r²SCAN run on RuAl (Pm-3m), Sc on Ru's site at the top of the slip by [001] on (110) (remark: this method probably overstates the magnetism) finished: net atomic charge of Sc from Bader analysis, site nearest the fault plane = 1.46 e, nearest-neighbour distance of Sc at the site closest to the fault plane = 2.592 Å, Bader charge of Sc far from the fault = 1.42 e, Sc nearest-neighbour distance far from the fault plane = 2.763 Å
r2SCAN+rVV10 run on substitutional Ni on the N site (Ni_N) in freestanding monolayer h-BN (remark: not checked against measurements) finished: formation energy when neutral (from fcc Ni and N2 gas) = 7.92 eV
ωB97M-V/SMD//B3LYP-D4 run on Si–C bond cleavage in the SiC or SiCO cluster model Si(CH₂SiH₃)₂F-CH₂SiH₃ by HF in aqueous solution, microsolvated by 3 extra waters, 1 mol/L etchant, associative route (remark: this method missed its lab check) finished: ΔG‡ at 25 °C (maximum rise in G from the reactants or any prior minimum) = 164.6 kJ mol⁻¹, log10(k_Eyring/s⁻¹) per bond at 25 °C with 1 mol/L etchant = -16.1, decimal logarithm of the second-order Eyring rate coefficient per bond in dm³ mol⁻¹ s⁻¹ at 25 °C and infinite dilution = -16.1
RPBE//rev-vdW-DF2 run on SiF₃I on the Mo/Si-terminated (110) surface of tetragonal MoSi₂ (remark: the same calculation in rev-vdW-DF2 missed its lab check) finished: chemisorption or physisorption energy (negative if bound) = -0.05 eV, formation energy relative to HF(g), SiH₄(g), HI(g) and H₂(g) = -4.03 eV
PBEsol ΔSCF on r2SCAN+rVV10 geometries run on bare α-Al2O3(0001), C atom (bonded to H and 2 C, and to Al of the surface) of intact adsorbed ZrCp(NMe2)3, coverage 0.73 per nm² (remark: its lab check passed, but had no case like this; partly dissociated, with a bond stretched by over 18%; at best metastable, as a reacted form is lower) finished: C 1s core ionization energy (relative to the vacuum level of the surface with no adsorbate, calibrated using one experimental peak) = 289.43 eV
RPBE//rev-vdW-DF2 run on SiH₂N(CH₃)₂/Mo(110) (remark: the same calculation in rev-vdW-DF2 missed its lab check) finished: formation energy relative to CH₄(g), NH₃(g), SiH₄(g) and H₂(g) = 0.67 eV
B2GP-PLYP-D3(BJ)//ωB97X-D3(BJ) run on gas-phase DI process e⁻ + AsH₂(SiH₃) → 2e⁻ + AsH₂⁺ + SiH₃ (remark: not checked against measurements) finished: minimum energy thermochemically required for the reaction at 0 K = 12.07 eV
r²SCAN run on amorphous In-Ga oxide (In:Ga = 2:1), In atom (neighbours O at 2.09, 2.10, 2.12, 2.18 and 2.36 Å; nearest metal Ga at 2.89 Å; 5.04 Å from the defect) at an O vacancy (charge +1; the missing O was bonded to 2 In and 1 Ga; nearest metals Ga at 1.9 Å, In at 2.0 Å, In at 2.7 Å, In at 3.3 Å and In at 3.5 Å) (remark: a learned potential made the glass; it may ionize in a larger cell; this form is never the stable one in HSE06) finished: integrated s spin density within the atom's PAW sphere = 0.006 electrons, p spin population ρp inside the atom's PAW sphere = 0.002 electrons, net spin of d character in the atom's projector augmented-wave sphere = 0.001 electrons